crystal; symmetry; theory; result
Ba2Pd4Ga3Sn; P-4m2, no. 115; r²SCAN; "states at the Fermi level per eV per atom of its element (Ba 5d) 0.49; states at the Fermi level per eV per atom of its element (Pd 4d) 0.23; states at the Fermi level per eV per atom of its element (Ga 4s) 0.073; states at the Fermi level per eV per atom of its element (Ga 4p) 0.58; states at the Fermi level per eV per atom of its element (Sn 5s) 0.039; states at the Fermi level per eV per atom of its element (Sn 5p) 0.69"
Ag3Zn; P6_3/mmc, no. 194; r²SCAN; "states at the Fermi level per eV per atom of its element (Ag 4d) 0.036; states at the Fermi level per eV per atom of its element (Zn 3d) 0.004"
Rh3Cu2Sb; P-3m1; r²SCAN; "states at the Fermi level per eV per atom of its element (Rh 4d) 0.99; states at the Fermi level per eV per atom of its element (Cu 3d) 0.34; states at the Fermi level per eV per atom of its element (Sb 5s) 0.030; states at the Fermi level per eV per atom of its element (Sb 5p) 0.12"
La2Rh2Sb; Immm, no. 71; r²SCAN; "states at the Fermi level per eV per atom of its element (La 5d) 0.44; states at the Fermi level per eV per atom of its element (La 4f) 0.054; states at the Fermi level per eV per atom of its element (Rh 4d) 0.34; states at the Fermi level per eV per atom of its element (Sb 5s) 0.022; states at the Fermi level per eV per atom of its element (Sb 5p) 0.29"